GW (G₀W₀@PBEsol) run on MgSe4Y2 (No. 187) finished: calculated smallest valence-to-conduction band gap at the same k-point = 2.839 eV
optB88-vdW run on Hf2ZrTiO8 (Pmm2), at 10 GPa finished: calculated smallest valence-to-conduction band gap at the same k-point = 2.361 eV
HSE06@PBE run on rutile-type CaBr2 (P42/mnm), at 3 GPa finished: calculated smallest valence-to-conduction band gap at the same k-point = 5.906 eV
PBEsol run on HfTiO4 (Pc) finished: calculated smallest valence-to-conduction band gap at the same k-point = 3.365 eV